Simulation summary

formula & symmetry & theory & density [g/cm³] & energy above competing phases [meV/atom] & cohesive energy [eV/atom] \\
\hline
CuSiO3 & Pnma & r2SCAN meta-GGA & 4.51 & 109 & 5.43 \\